Simulation summary

Calculations on AgNa₂P (#63) with r2SCAN yield a lowest zone-center optical phonon frequency (negative if imaginary) of 68.21 1/cm, an orientation-averaged phonon thermal conductivity at room temperature of 1.724 W/(m K) and a Tr(κL)/3 at room temperature with zero isotopic mass variance of 1.726 W/(m K).
Calculations on 2H-SnS2 (P-3m1) (+0.75% shear strain between [0001] and [11-20]) with HSE06+D3 yield a lowest zone-center optical phonon frequency (negative if imaginary) of 205.9 1/cm.
With BEEF-vdW, we obtain for ordered Al₀.₅In₀.₅Pt (#25) a lowest zone-center optical phonon frequency (negative if imaginary) of 11.94 1/cm.
Calculations on Tl₂Ba₂O₅ (#46) (-2.4% biaxial strain in the (001) plane) with r2SCAN yield a lowest zone-center optical phonon frequency (negative if imaginary) of -211.0 1/cm.
Calculations on SnRb₂TeO₆ (#146) (on the lattice of K2SnTeO6) with PBEsol yield a lowest zone-center optical phonon frequency (negative if imaginary) of 108.1 1/cm, a ⟨ε∞⟩ of 3.405, a n∞ (orientational average) of 1.845 and a Δn (ne − no) of -0.149.
Calculations on SnHf₂As₃ (#115) with SevenNet-0 (machine-learned potential) yield a lowest zone-center optical phonon frequency (negative if imaginary) of 27.87 1/cm.
Calculations on InSbS3 (C2/m) with HSE06+D3(BJ) yield a lowest zone-center optical phonon frequency (negative if imaginary) of -27.56 1/cm.
Calculations on HfTeSe (#12) (-1.5% biaxial strain in the (100) plane) with r²SCAN+D3(BJ) yield a lowest zone-center optical phonon frequency (negative if imaginary) of 59.56 1/cm.
Calculations on InSbO₃ (#160) (at 1.5 GPa) with r2SCAN yield a lowest zone-center optical phonon frequency (negative if imaginary) of 158.3 1/cm, a ⟨ε∞⟩ of 4.129, a n∞ (orientational average) of 2.032 and a Δn (ne − no) of -0.071.
Calculations on Hg₃SeTe₂ (#156) with PBEsol (remark: metallic, and in good metals electrons carry most of the heat; the lattice part leaves out scattering by electrons, so may be too high) yield a lowest zone-center optical phonon frequency (negative if imaginary) of 18.45 1/cm, an orientation-averaged phonon thermal conductivity at room temperature of 1.330 W/(m K), a lattice contribution to the thermal conductivity normal to the c axis at room temperature of 1.300 W/(m K), a c-axis lattice thermal conductivity at room temperature of 1.389 W/(m K) and a Tr(κL)/3 at room temperature with zero isotopic mass variance of 1.332 W/(m K).
With HSE06, we obtain for CdMgTe2 (P4/mmm) a lowest zone-center optical phonon frequency (negative if imaginary) of 30.28 1/cm.
With HSE06, we obtain for AgFrF₅ (#12) a lowest zone-center optical phonon frequency (negative if imaginary) of 33.93 1/cm.
With PET-OMat-S (machine-learned potential), we obtain for Pb₆S₃SeTe₂ (#12) (+3.6% shear strain between [010] and [100]) a lowest zone-center optical phonon frequency (negative if imaginary) of -37.28 1/cm.
Calculations on RbAgSi2 (P4/mmm) with r2SCAN yield a lowest zone-center optical phonon frequency (negative if imaginary) of 28.55 1/cm.
Calculations on CaF₂ (calcium fluoride) (#62) with HSE06 yield a lowest zone-center optical phonon frequency (negative if imaginary) of 84.47 1/cm.
With PBEsol, we obtain for AgBC₄N₄ (silver tetracyanoborate) (#215) a lowest zone-center optical phonon frequency (negative if imaginary) of 51.61 1/cm.
Calculations on Au₅AgPt₂ (#139) (-3% uniaxial strain along [110], other dimensions held) with r2SCAN yield a lowest zone-center optical phonon frequency (negative if imaginary) of 57.73 1/cm.
Calculations on Au₂Pt₃ (#164) (+3% biaxial strain in the (11-20) plane) with EAM (force field) yield a lowest zone-center optical phonon frequency (negative if imaginary) of 33.26 1/cm.
Calculations on Bi₂YNaO₆ (#146) with r2SCAN yield a lowest zone-center optical phonon frequency (negative if imaginary) of 113.0 1/cm.
With PBEsol, we obtain for In6NP2As3 (P3m1) (-2% biaxial strain in the (0001) plane) a lowest zone-center optical phonon frequency (negative if imaginary) of 26.75 1/cm.
With MACE-MPA-0 (machine-learned potential), we obtain for Ga₂PdAgTi₂ (#187) (at 12 GPa) a lowest zone-center optical phonon frequency (negative if imaginary) of 70.59 1/cm.
With PET-OMat-S (machine-learned potential), we obtain for TiHfSi (#189) a lowest zone-center optical phonon frequency (negative if imaginary) of 107.0 1/cm.
Calculations on Ba₂SH₂ (#164) (at 4.5 GPa) with PBEsol yield a lowest zone-center optical phonon frequency (negative if imaginary) of 80.57 1/cm, a ⟨ε∞⟩ of 4.703, a n∞ (orientational average) of 2.169 and a Δn (ne − no) of 0.015.
Calculations on Cd₂PbS₂Se (#36) with PET-MAD-S 1.6 (machine-learned potential) yield a lowest zone-center optical phonon frequency (negative if imaginary) of 36.28 1/cm.
Calculations on Cs4KCuO2Te (P4/mmm) (on the lattice of Cs4KCuO2Se) with PBEsol yield a lowest zone-center optical phonon frequency (negative if imaginary) of 19.02 1/cm.
With PBEsol, we obtain for AlZn₃Ni₄ (#139) (at 2.5 GPa) a lowest zone-center optical phonon frequency (negative if imaginary) of 166.1 1/cm.
With HSE12, we obtain for CaMg5As4 (P-3m1) (-4.5% biaxial strain in the (10-10) plane) a lowest zone-center optical phonon frequency (negative if imaginary) of 72.21 1/cm.
With PET-OMAD-S (machine-learned potential), we obtain for YAgAu2 (P4/mmm) a lowest zone-center optical phonon frequency (negative if imaginary) of 26.79 1/cm.
With PBEsol, we obtain for ordered Cd₀.₂₅Zn₀.₇₅Se₀.₇₅Te₀.₂₅ (#25) (+1.2% uniaxial strain along [010]) a lowest zone-center optical phonon frequency (negative if imaginary) of 44.72 1/cm.
With r2SCAN, we obtain for MgCN₂ (magnesium cyanamide) (#166) (-1% biaxial strain in the (11-20) plane) a lowest zone-center optical phonon frequency (negative if imaginary) of 268.4 1/cm.
With HSE06, we obtain for GaTl₂La₃ (#164) a lowest zone-center optical phonon frequency (negative if imaginary) of 50.35 1/cm.
With HSE06, we obtain for GaV₂C MAX phase (+3.6% uniaxial strain along [11-20]) a lowest zone-center optical phonon frequency (negative if imaginary) of 101.0 1/cm.